First-principles data

Crystal; Symmetry; System; Functional; Remark; Result
wurtzite GaN; P63mc; Na on Ga's site, charge -1, spin 1/2, about Cs symmetry, nucleus: Ga with 4 N at 1.94 to 1.96 Å, 3.44 Å from the atom with the most spin, mean of 2 alike; HSE06; -; "⁶⁹Ga quadrupole coupling constant 4.15 MHz; asymmetry of the EFG tensor 0.64; net spin within the atom's Voronoi cell -0.001 electrons; p-orbital spin population in the atom's PAW sphere -0.001 electrons"
monoclinic gallium oxide; -; O self-interstitial adjacent to the O self-interstitial, charge +1, spin 1/2, about C1 symmetry, nucleus: Ga with 6 O at 1.91 to 2.04 Å, 2.02 Å from the atom with the most spin; HSE06; this charge is never the stable one; "⁶⁹Ga quadrupole coupling constant 13.4 MHz; asymmetry of the EFG tensor 0.67; net spin within the atom's Voronoi cell -0.001 electrons; s-projected spin magnetization within the atom's PAW sphere -0.002 electrons; p-orbital spin population in the atom's PAW sphere -0.002 electrons; d-orbital spin population in the atom's PAW sphere 0.002 electrons"